Computed values

HSE06 (partly with r2SCAN force constants) + T-matrix and Boltzmann transport run on alpha-gallium oxide (R-3c), Fe substituting for Ga (FeGa), q = +2, S = 3/2, without phonon–carrier scattering, n_def = 1×10²⁰ cm⁻³ (remark: the same calculation in r2SCAN missed its lab check on dopants that give free carriers; leaves out scattering by the defect's spin or reorientation) finished: average defect scattering rate of 1.5 THz phonons from mass contrast alone = 0.010 ns⁻¹, average defect scattering rate of 2 THz phonons from mass contrast alone = 0.035 ns⁻¹, average defect scattering rate of 3 THz phonons from mass contrast alone = 0.24 ns⁻¹, average defect scattering rate of 4 THz phonons from mass contrast alone = 1.5 ns⁻¹, average defect scattering rate of 6 THz phonons from mass contrast alone = 4.2 ns⁻¹, average defect scattering rate of 8 THz phonons from mass contrast alone = 6.0 ns⁻¹
HSE06 (partly with r2SCAN force constants) + T-matrix and Boltzmann transport run on β-silicon nitride, Pb substituting for Si (PbSi), neutral point defects, number density 1·10²⁰ cm⁻³ (remark: the same calculation in r2SCAN missed its lab check; this method makes the pure crystal's conductivity far too high) finished: average defect scattering rate of 2 THz phonons from mass contrast alone = 9.4 ns⁻¹, average defect scattering rate of 3 THz phonons from mass contrast alone = 140 ns⁻¹, average defect scattering rate of 4 THz phonons from mass contrast alone = 500 ns⁻¹, average defect scattering rate of 6 THz phonons from mass contrast alone = 130 ns⁻¹, average defect scattering rate of 8 THz phonons from mass contrast alone = 82 ns⁻¹, average defect scattering rate of 12 THz phonons from mass contrast alone = 72 ns⁻¹
r2SCAN + T-matrix and Boltzmann transport run on ZnInGaO4 (indium gallium zinc oxide) (R3m), Rh substituting for In (RhIn), ordered structure, neutral charge state, defect concentration 1×10²⁰ cm⁻³ (remark: this method missed its lab check; the real, disordered material conducts heat much less well) finished: average defect scattering rate of 0.5 THz phonons from mass contrast alone = 0.00017 ns⁻¹, average defect scattering rate of 1 THz phonons from mass contrast alone = 0.0028 ns⁻¹, average defect scattering rate of 1.5 THz phonons from mass contrast alone = 0.015 ns⁻¹, average defect scattering rate of 2 THz phonons from mass contrast alone = 0.044 ns⁻¹, average defect scattering rate of 3 THz phonons from mass contrast alone = 5.9 ns⁻¹, average defect scattering rate of 4 THz phonons from mass contrast alone = 1.2 ns⁻¹